First-principles data

HSE06 run on Pt5Au (Cmmm) finished: volume per atom = 15.5 Å³/atom